According to r²SCAN, NbV4Cr5 (P4/mmm) has a largest spin moment within a sphere of 1.86 μB.
According to r²SCAN, AlInIr2Co2Hf2 (P-4m2) has a bulk modulus of 190 GPa.
According to r²SCAN, niobium monosulfide (NbS) (I41md) has a plasma frequency of 4.88 eV, a rms Fermi velocity of 5.24 ×10⁵ m/s, a resistivity times mean free path of 11.3 ×10⁻¹⁶ Ω m², a lowest plasma frequency of 3.88 eV, a highest plasma frequency of 5.31 eV and a resistivity times mean free path along best axis of 9.69 ×10⁻¹⁶ Ω m².
At the HSE level, IrHg2F6 (P42/mnm) shows a computed band gap of 1.92 eV.